Computed values

At the r²SCAN+rVV10 on rescaled r²SCAN geometries level, S trapped at a vacancy of Al in TiAl in P4/mmm (S next to 8 Ti and 4 Al, including the vacancy's formation, S taken from H2S with release of H2, removed Al referred to the pure element) (remark: not checked against measurements; run without spin, though r2SCAN would give the crystal moments) shows a heat of solution without zero-point correction of 0.27 eV and an energy of solution corrected for zero-point vibrations using r2SCAN frequencies of 0.15 eV.

At the r²SCAN on HSE06 geometries level, the Ni interstitial (Niᵢ) in 4H-carborundum in P6₃mc, #186 (4H polytype, charge +1, spin 1/2, about Cs symmetry, nucleus: Si with 4 C at 1.85 to 2.06 Å and 1 Ni at 2.22 Å, 2.22 Å from the atom with the most spin, mean of 2 alike) (remark: the isotropic part lacks core polarization) shows an isotropic hyperfine interaction with the ²⁹Si nucleus of 15.1 MHz and a ²⁹Si dipolar hyperfine coupling T (A∥ = a_iso + 2T) of -1.33 MHz.

According to CCSD(T)//ωB97X-D3(BJ), gaseous PtBr(CO) (name: bromo(carbonyl)platinum) (remark: not checked against measurements) has a vertical ionization energy of 9.72 eV, an adiabatic IE of 9.50 eV and a vertical detachment energy (VDE) of the anion of 3.89 eV.

At the RPBE on rescaled PBEsol geometries level, the (4 3 -1) surface of MoSi₂ (moly disilicide) (C11b structure, unreconstructed, vicinal to (110), second lowest-energy edge termination in PBEsol at midway chemical potentials, whose least coordinated atom is Si with 5 neighbours, with 1 more Si atom per period than the crystal and its terraces would have) (remark: not checked against measurements) shows an E_surf (chemical potentials midway between the pure elements' limits) of 2.17 J/m².

At the harmonic transition-state theory on rev-vdW-DF2 level, *CH₃C(O)NCH₂ → *CH₃C(O)NCH + *H over Ru(0001) (remark: this method missed its lab check on barriers) shows a log10 of the forward rate constant in s⁻¹ at 200 °C of 9.2, a log10 of the forward rate constant in s⁻¹ at 300 °C of 9.9, a log10 of the forward rate constant in s⁻¹ at 400 °C of 10.4, a log10 kb (s⁻¹ per site, unit coverages) at 300 °C of 8.5 and a log10 of the reactive sticking coefficient at 300 °C of 0.0.

At the r²SCAN on HSE06 geometries level, the Cu interstitial (Cuᵢ) in monoclinic hafnium dioxide in P2₁/c, #14 (charge 0, spin 1/2, about C1 symmetry, nucleus: O with 4 Hf at 2.09 to 2.30 Å and 1 Cu at 2.20 Å, 2.2 Å from the atom with the most spin) (remark: this charge is never the stable one) shows a CQ(¹⁷O) of 1.31 MHz and an integrated spin magnetization in the atom's Voronoi volume of 0.077 electrons.

At the LAK on r²SCAN geometries level, an O atom (bonded to 4 In and 1 Zn at 2.11 to 2.52 Å) in amorphous InGaZnO₄ quenched at 270 K/ps (defect-free, quenched sample 8) (remark: such values missed their lab check; a learned potential made the glass) shows a ¹⁷O quadrupole coupling constant (C_Q) of 3.62 MHz.

At the PBEsol on HSE06 geometries level, a vacancy–Cl defect pair (V(O)–Cl(O)) in corundum (aluminium oxide) (charge 0, spin 1/2, about C1 symmetry, nucleus: Al with 5 O at 1.82 to 2.06 Å, 2.56 Å from the atom with the most spin) shows a ²⁷Al CQ of -8.95 MHz and an integrated spin magnetization in the atom's Voronoi volume of 0.193 electrons.

At the rev-vdW-DF2 level, the band of the bend of H bonded to Ge and Si (mixed with the bend of GeH bonded to two Si; the lower in wavenumber of 2 such; one mode per cell) at the reacting site after the step Cl* + H* → HCl(g) (with both atoms from the first of two neighbouring top atoms that aren't dimerised (SiH-Cl and GeH-H); each site atom also has an outer H) on otherwise H-passivated Si(001)-(2×1) surface (2.4 nm² cell) (remark: not checked against measurements; the product may have lower forms) shows an integrated IR absorption intensity per cell, polarised along the surface normal of 0.0 km/mol.

At the ωB97M-V//PBE0-D3(BJ) level, the gas-phase reaction WCl(OH)5 → W(OH)5 + Cl shows a bond dissociation enthalpy at 298 K of 266.4 kJ/mol, a ΔG_rxn at 298 K and 1 bar of 225 kJ/mol, a ΔG_rxn at 500 K and 1 bar of 197 kJ/mol and a ΔG_rxn at 700 K and 1 bar of 170 kJ/mol.

According to DFT-r2SCAN, a free-standing 0.68 nm thick (110) film of WSi2 in I4/mmm (3 atomic layers) has a geometry-optimised interlayer separation (layers 1 and 2 from the top) of 2.259 Å and a geometry-optimised interlayer separation (layers 2 and 3 from the top) of 2.259 Å.

According to HSE06-D3(BJ)//r²SCAN+rVV10, the reaction Hf* + 4 F* + 3 HCl(g) → Hf vacancy + HfFCl3(g) + 3 HF(g) at a top Hf atom (originally bonded to already come out onto the surface, 6.3 Å from its site, and has 6 F) on fluorinated monoclinic HfO2(-111), with 18.3 F per nm² (in a rebuilt form of the surface, 1.31 nm² cell) (remark: r2SCAN+rVV10 missed its lab check on which materials etch; the surface has many rebuilt forms, and lower ones may exist; the surface is metastable, as it has a lower form) has an overall ΔE per removed atom of 3.02 eV.

According to LAK on r²SCAN geometries, an In atom (bonded to 5 O; 3.82 Å from the defect) at an O vacancy holding one H (charge +1; as H on metal; the missing O was bonded to 1 In, 1 Ga and 1 Zn; nearest metals Ga at 1.6 Å, In at 2.1 Å, Zn at 2.4 Å, Zn at 3.2 Å and Zn at 3.3 Å) in In-Ga-Zn oxide (amorphous, 1:1:2 metal atomic ratio) (remark: such values missed their lab check, which had only other elements; a learned potential made the glass) has a ¹¹⁵In nuclear quadrupole coupling constant (C_Q) of 206 MHz.

At the DFT-r2SCAN level, the Σ33 (714)[11-2] symmetric tilt grain boundary in rock-salt TiN (remark: not checked against measurements) shows a work of separation of the interface of 2.72 J/m².

At the transition-state theory with Eckart tunneling on r²SCAN-D4//ωB97X-D3(BJ) level, the gas-phase abstraction Ru(CH2CHCHCH2)(PhEt) + H → Ru(cyclo[C(CHCH3)CHCHCHCHCH])(CH2CHCHCH2) + H2 (PhEt: ethylbenzene) (remark: not checked against measurements) shows a base-10 logarithm of the limiting high-pressure rate constant k∞ in cm³ molecule⁻¹ s⁻¹ at 100 °C of -9.8, a base-10 logarithm of the limiting high-pressure rate constant k∞ in cm³ molecule⁻¹ s⁻¹ at 200 °C of -10.0, a base-10 logarithm of the limiting high-pressure rate constant k∞ in cm³ molecule⁻¹ s⁻¹ at 300 °C of -10.1 and a base-10 logarithm of the limiting high-pressure rate constant k∞ in cm³ molecule⁻¹ s⁻¹ at 400 °C of -10.1.

At the r²SCAN with HSE06 band edges + a hydrogenic model with r²SCAN's band mass level, a Ti dopant on a Cu site (Ti(Cu)) in cuprite (dicopper oxide) (in the growth that favours it most, with chemical potentials relative to the elements of -6.86 eV for Ti and 0 eV for Cu) (remark: not checked against measurements) shows a formation energy in the 0 charge state with the Fermi level at the valence band maximum of 6.45 eV.